Ba<sub>2</sub>ZnAl [R3m, no. 160], point defect Ge<sub>Al</sub>, site fraction 1/7
functional: r2SCAN+D3(BJ)-ATM
density of states within about 0.4 eV of the Fermi energy: 0.923 states/eV per atom

VO<sub>2</sub> (010) [P-1, no. 2], 10.0 Å thick film
functional: PBEsol
surface energy σ: 0.52 J m⁻²

MgRhSb [F-43m, no. 216], point defect In<sub>Mg</sub>, site fraction 1/8
functional: AM05
density of states within about 0.4 eV of the Fermi energy: 0.581 states/eV per atom

ZnCd<sub>7</sub>S<sub>8</sub> [Cm, no. 8]
functional: MACE-MPA-0 (machine-learned potential)
ΔE<sub>f</sub>: -0.66 eV/atom

Ni4AgAl5 [P4/mmm], (110) surface, 4.1 Å film
functional: HSE03
remark: doubtful: it includes the strain energy of another functional's geometry
surface energy σ: 1.54 J m⁻²

CdS [P4<sub>2</sub>/mnm, no. 136]
functional: HSE06
computed bandgap: 2.29 eV
experiment: CdS (hexagonal, P63mc): band gap 2.53 eV

Ga<sub>2</sub>AlP<sub>2</sub>As [Pmm2, no. 25]
functional: HISS
computed widest DOS gap near the Fermi level E<sub>F</sub>: 2.228 eV
computed ε(lowest unoccupied) − ε(highest occupied): 2.228 eV

CoO (10-10) [P6<sub>3</sub>mc, no. 186], 11.7 Å thick film
functional: r2SCAN
remark: not the ground state
maximum spin magnetic moment on a single atom: 2.621 μB